crystal; method; Ru-Cl separation at the saddle point for the dissociating bond [Å]; magnitude of the imaginary vibrational wavenumber at the saddle point, slab kept rigid [1/cm]; net Bader charge of the adsorbate at the transition state [e]; zero-point energy correction to the forward activation energy [eV]
the reaction RuCl(CO)2* → Ru(CO)2* + Cl* on Al/Ru-terminated RuAl(110); rev-vdW-DF2; 3.33; 52; -2.25; 0.00